First-principles data

Al4Ta2Sc in I4/mmm, No. 139
functional: DFT (r2SCAN)
spin polarization of the current (negative for minority spin): 0.00 %
smallest principal plasma frequency: 3.82 eV
plasma frequency maximized over polarization directions: 4.10 eV
resistivity scaling figure of merit ρ_0 × λ: 18.2 10⁻¹⁶ Ω m²
ρλ along the best axis: 17.1 10⁻¹⁶ Ω m²
resistivity times electron mean free path along the axis where the product is largest: 18.8 10⁻¹⁶ Ω m²

Al3Fe4 in I4/mmm, No. 139
functional: DFT (r2SCAN)
spin polarization of the current (negative for minority spin): 0.00 %
smallest principal plasma frequency: 2.21 eV
plasma frequency maximized over polarization directions: 3.41 eV
resistivity scaling figure of merit ρ_0 × λ: 22.2 10⁻¹⁶ Ω m²
ρλ along the best axis: 18.6 10⁻¹⁶ Ω m²
resistivity times electron mean free path along the axis where the product is largest: 36.5 10⁻¹⁶ Ω m²